First-principles data

| compound | functional | remark | single-path hopping rate in the most favourable direction at 25 °C [s⁻¹] | single-path hopping rate in the most favourable direction at 100 °C [s⁻¹] | single-path hopping rate in the most favourable direction at 250 °C [s⁻¹] | single-path hopping rate in the most favourable direction at 400 °C [s⁻¹] |
|---|---|---|---|---|---|---|
| a single Cu adatom on Mo(110) with Co in a quarter of its top layer | transition-state theory on r2SCAN+rVV10 with PBEsol's prefactor | not checked against measurements; the added element's arrangement is assumed | 60000 | 2.1e+06 | 1.2e+08 | 1.1e+09 |
| Mo_1 on Cu(100) | transition-state theory on r2SCAN+rVV10 | this method missed its lab check on barriers | 150000 | 4.3e+06 | 2e+08 | 1.6e+09 |